Relaxed structures from a DFT study of atomic C adsorbed on Si-terminated tetragonal WSi2(112) precovered with 9.6 CO per nm²

They can include metastable forms and reference structures, such as a clean host or a free molecule. Learned potentials proposed many of the starting structures, and made any amorphous part.

A slab (C13O12Si60W24), relaxed in rev-vdW-DF2 with the first 48 atoms held:
109
Lattice="12.8777 0 0 -3.2607 9.6582 0 0 0 25" pbc="T T F"
Si 3.079 3.092 6
Si 9.518 3.092 6
Si -0.154 6.311 6
Si 6.285 6.311 6
Si 3.051 9.531 6
Si 9.49 9.531 6
Si 5.51 2.3 6.67
Si 11.949 2.3 6.67
Si 2.276 5.519 6.67
Si 8.715 5.519 6.67
Si -0.957 8.739 6.67
Si 5.482 8.739 6.67
W 1.479 1.485 7.322
W 7.918 1.485 7.322
W 4.685 4.705 7.322
W 11.124 4.705 7.322
W 1.451 7.924 7.322
W 7.89 7.924 7.322
Si 3.887 0.671 7.973
Si 10.326 0.671 7.973
Si 0.654 3.89 7.973
Si 7.093 3.89 7.973
Si 3.86 7.109 7.973
Si 10.299 7.109 7.973
Si 3.085 3.098 8.643
Si 9.524 3.098 8.643
Si -0.148 6.317 8.643
Si 6.29 6.317 8.643
Si 3.057 9.537 8.643
Si 9.496 9.537 8.643
W 5.493 2.283 9.294
W 11.932 2.283 9.294
W 2.26 5.503 9.294
W 8.699 5.503 9.294
W -0.973 8.722 9.294
W 5.465 8.722 9.294
Si 1.462 1.468 9.946
Si 7.901 1.468 9.946
Si 4.668 4.688 9.946
Si 11.107 4.688 9.946
Si 1.435 7.907 9.946
Si 7.874 7.907 9.946
Si 3.893 0.676 10.616
Si 10.332 0.676 10.616
Si 0.66 3.896 10.616
Si 7.099 3.896 10.616
Si 3.866 7.115 10.616
Si 10.304 7.115 10.616
W 3.062 3.092 11.332
W 9.522 3.051 11.292
W -0.166 6.285 11.285
W 6.258 6.3 11.299
W 3.055 9.523 11.31
W 9.48 9.544 11.352
Si 5.509 2.282 11.923
Si 11.936 2.292 11.904
Si 5.465 8.718 11.918
Si 8.703 5.5 11.975
Si 2.258 5.563 11.952
Si -0.956 8.719 11.961
Si 11.05 4.692 12.543
Si 7.923 7.905 12.632
Si 7.963 1.437 12.668
Si 1.478 1.458 12.709
Si 4.665 4.712 12.682
Si 1.343 7.886 12.859
W 7.166 3.857 13.207
W 10.32 7.145 13.191
W 10.364 0.649 13.345
W 3.883 0.757 13.311
W 0.706 3.928 13.311
W 3.923 7.17 13.37
Si 6.263 0.032 13.82
Si 9.559 3.058 13.842
Si 6.488 6.14 13.837
Si 3.111 3.157 13.867
Si -0.489 6.034 13.924
Si 9.523 9.473 14.072
Si -0.717 2.178 14.427
Si 6.007 8.291 14.55
Si 5.454 2.729 14.639
Si -0.721 8.484 14.605
Si 2.016 5.996 14.7
C 0.648 7.233 14.707
C 9.586 6.789 15.036
C 7.785 4.053 15.114
C 3.434 8.063 15.133
C 3.853 0.709 15.328
C 1.01 3.622 15.284
C 10.169 0.647 15.365
C 6.638 1.396 15.409
C 10.998 3.338 15.46
Si 4.781 5.819 15.592
C -2.128 9.338 15.738
O 9.196 6.67 16.12
C 5.101 3.894 16.193
O 8.001 4.157 16.257
C 5.88 7.333 16.345
O 3.158 8.314 16.265
O 7.287 1.231 16.379
O 1.114 3.386 16.424
O 10.867 3.967 16.445
C 2.966 5.665 16.394
O 3.889 0.747 16.495
O 10.158 0.738 16.527
O -2.339 9.521 16.888
O 5.04 3.632 17.354
O 6.319 7.546 17.423
O 2.644 5.45 17.518

A slab (C12O12Si60W24), relaxed in rev-vdW-DF2 with the first 48 atoms held:
108
Lattice="12.8777 0 0 -3.2607 9.6582 0 0 0 25" pbc="T T F"
Si 3.079 3.092 6
Si 9.518 3.092 6
Si -0.154 6.311 6
Si 6.285 6.311 6
Si 3.051 9.531 6
Si 9.49 9.531 6
Si 5.51 2.3 6.67
Si 11.949 2.3 6.67
Si 2.276 5.519 6.67
Si 8.715 5.519 6.67
Si -0.957 8.739 6.67
Si 5.482 8.739 6.67
W 1.479 1.485 7.322
W 7.918 1.485 7.322
W 4.685 4.705 7.322
W 11.124 4.705 7.322
W 1.451 7.924 7.322
W 7.89 7.924 7.322
Si 3.887 0.671 7.973
Si 10.326 0.671 7.973
Si 0.654 3.89 7.973
Si 7.093 3.89 7.973
Si 3.86 7.109 7.973
Si 10.299 7.109 7.973
Si 3.085 3.098 8.643
Si 9.524 3.098 8.643
Si -0.148 6.317 8.643
Si 6.29 6.317 8.643
Si 3.057 9.537 8.643
Si 9.496 9.537 8.643
W 5.493 2.283 9.294
W 11.932 2.283 9.294
W 2.26 5.503 9.294
W 8.699 5.503 9.294
W -0.973 8.722 9.294
W 5.465 8.722 9.294
Si 1.462 1.468 9.946
Si 7.901 1.468 9.946
Si 4.668 4.688 9.946
Si 11.107 4.688 9.946
Si 1.435 7.907 9.946
Si 7.874 7.907 9.946
Si 3.893 0.676 10.616
Si 10.332 0.676 10.616
Si 0.66 3.896 10.616
Si 7.099 3.896 10.616
Si 3.866 7.115 10.616
Si 10.304 7.115 10.616
W 3.09 3.112 11.345
W 9.504 3.081 11.336
W -0.18 6.283 11.305
W 6.298 6.295 11.32
W 3.031 9.538 11.314
W 9.494 9.527 11.316
Si 5.5 2.26 11.933
Si 11.883 2.276 11.947
Si 2.244 5.546 11.853
Si 8.683 5.501 11.944
Si -0.892 8.657 11.853
Si 5.468 8.727 11.912
Si 1.444 1.652 12.451
Si 7.901 7.938 12.625
Si 7.873 1.447 12.719
Si 4.669 4.723 12.652
Si 11.153 4.714 12.692
Si 1.439 7.947 12.744
W 3.851 7.14 13.142
W 3.816 0.69 13.275
W 10.297 7.129 13.315
W 10.314 0.681 13.423
W 0.649 3.916 13.351
W 7.122 3.889 13.359
Si -2.071 9.515 13.849
Si 9.556 3.107 13.854
Si -0.022 6.366 13.872
Si 3.102 9.487 13.95
Si 3.019 3.112 14
Si 6.152 6.204 14.071
Si 2.492 5.495 14.435
Si -0.404 1.658 14.478
Si 5.319 2.455 14.505
Si 5.542 8.483 14.512
Si 8.657 5.745 14.668
Si 8.549 8.766 14.963
C 0.391 9.541 15.107
C -1.91 7.004 15.222
C 9.687 1.078 15.303
C 0.296 3.867 15.327
C 7.219 3.695 15.362
C 9.809 4.389 15.469
C 6.108 1.095 15.643
C 5.188 6.09 15.771
C 8.13 7.104 16.042
C 12.505 0.649 16.187
C 5.085 7.61 16.228
O 0.326 9.099 16.18
C 2.217 5.888 16.268
O 9.368 1.286 16.405
O 4.78 5.135 16.406
O -1.697 6.993 16.371
O 7.3 3.64 16.523
O 0.233 3.921 16.491
O 10.34 4.142 16.497
O 6.245 0.764 16.767
O 7.909 7.007 17.21
O 0.009 0.714 17.305
O 2.107 6.361 17.302
O 4.806 7.973 17.332
